Bi_{Ga} in hexagonal GaN (defects of charge +2 at 1×10²⁰ cm⁻³, 300 K, single-mode relaxation time approximation, no scattering by free electrons or holes) was studied in PBEsol (partly with r2SCAN force constants) + T-matrix and Boltzmann transport (remark: the same calculation in r2SCAN missed its lab check on dopants that give free carriers; the defect's scattering is probably a little low; from a small supercell, whose images affect the defect strongly), where its phonon frequency (below which 50% of the heat is carried) equals 2.0 THz and its phonon mean free path (below which 50% of the heat is carried) equals 330 nm.